DFT results

[B3LYP-D4/C-PCM with no outer waters] aqueous [Cd(HO2)2(H2O)4], octahedral, singlet, ligand bound by 2 O, protonated at O ×2; ligand, in any protonation state: peroxide: min. Cd–O bond length (ligand O) = 2.199 Å, longest bond length from Cd to the ligand's O = 2.210 Å, length of the shortest Cd–OH₂ bond = 2.423 Å, longest Cd–OH2 bond length = 2.510 Å